| Compound | Symmetry | Method | Permittivity at 633 nm (ε1) | Permittivity at 633 nm (ε2) |
|---|---|---|---|---|
| La3Rh2Cu4 | C2/m, monoclinic | DFT (r2SCAN) | 2.4 | 24 |
| Y3Cu7Zn2 | R-3m, rhombohedral | DFT (r2SCAN) | -12 | 12 |
| Sc2Pt7Al12 | P-6, hexagonal | DFT (r2SCAN) | -6.3 | 17 |
| Y5Ir3 | P6_3/mcm, hexagonal | DFT (r2SCAN) | -4.7 | 19 |
| Ba2Au4Ga3Sb | P-4m2, tetragonal | DFT (r2SCAN) | -7.6 | 22 |
| Ba2LaRh9 | R-3m, rhombohedral | DFT (r2SCAN) | -6.4 | 24 |
| VNi6Ge | P4/mmm, tetragonal | DFT (r2SCAN) | -11 | 36 |
| Zr3Cu2In3 | P-62m | DFT (r2SCAN) | 2.6 | 21 |